| formula | case | method | remark | electron energy E_max at peak ionization cross section [eV] |
|---|---|---|---|---|
| gaseous S(NEt2)2 | name: bis(diethylamido)sulfur | binary-encounter-Bethe (BEB) theory on Hartree-Fock orbitals with an ωB97M-V threshold | not checked against measurements | 75 |
| gaseous SiMe2(OSiMe3) | name: dimethyl(trimethylsiloxo)silicon | binary-encounter-Bethe (BEB) theory on G0W0 levels//ωB97X-D3(BJ) | not checked against measurements | 70 |
| gaseous GaCp3 | name: tris(cyclopentadienyl)gallium | binary-encounter-Bethe (BEB) theory on Hartree-Fock orbitals with an ωB97M-V threshold | not checked against measurements | 72 |
| gaseous Al(allyl) | name: (allyl)aluminium | binary-encounter-Bethe (BEB) theory on G0W0 levels//ωB97X-D3(BJ) | not checked against measurements | 60 |
| gaseous BrNO | name: nitrosyl bromide | binary-encounter-Bethe (BEB) theory on G0W0 levels//ωB97X-D3(BJ) | not checked against measurements | 72 |
| gaseous GeBrI | name: bromoiodogermylene | binary-encounter-Bethe (BEB) theory on G0W0 levels//ωB97X-D3(BJ) | not checked against measurements | 54 |
| gaseous NHSiMe3 | name: trimethylsilylaminyl radical | binary-encounter-Bethe (BEB) theory on G0W0 levels//ωB97X-D3(BJ) | not checked against measurements | 71 |
| gaseous LiCp | name: (cyclopentadienyl)lithium | binary-encounter-Bethe (BEB) theory on G0W0 levels//ωB97X-D3(BJ) | not checked against measurements | 66 |
| gaseous BiCl2 | name: bismuth dichloride | binary-encounter-Bethe (BEB) theory on G0W0 levels//ωB97X-D3(BJ) | not checked against measurements | 60 |
| gaseous Si(NMe2)3(OH) | name: tris(dimethylamino)(hydroxy)silane | binary-encounter-Bethe (BEB) theory on G0W0 levels//ωB97X-D3(BJ) | not checked against measurements | 74 |
| gaseous SbCl2(NCO) | name: dichloro(isocyanato)antimony | binary-encounter-Bethe (BEB) theory on G0W0 levels//ωB97X-D3(BJ) | not checked against measurements | 73 |
| gaseous FNO2 | name: nitryl fluoride | binary-encounter-Bethe (BEB) theory on G0W0 levels//ωB97X-D3(BJ) | not checked against measurements | 110 |
| gaseous C2H5I | name: iodoethane | binary-encounter-Bethe (BEB) theory on G0W0 levels//ωB97X-D3(BJ) | not checked against measurements | 62 |
| gaseous Sb(OMe) | name: methoxoantimony | binary-encounter-Bethe (BEB) theory on G0W0 levels//ωB97X-D3(BJ) | not checked against measurements | 66 |
| gaseous N(OH) | name: hydroxonitrogen | binary-encounter-Bethe (BEB) theory on G0W0 levels//ωB97X-D3(BJ) | not checked against measurements | 94 |
| gaseous C7F8 | name: octafluorotoluene | binary-encounter-Bethe (BEB) theory on G0W0 levels//ωB97X-D3(BJ) | not checked against measurements | 108 |
| gaseous InMe(OSiH3) | name: methyl(siloxo)indium | binary-encounter-Bethe (BEB) theory on G0W0 levels//ωB97X-D3(BJ) | not checked against measurements | 73 |